Compound & Space group & Method & Density of states within about 0.4 eV of the Fermi level [states/eV per atom] \\
\hline
AlB2 & P6/mmm & r²SCAN+D4 & 0.117 \\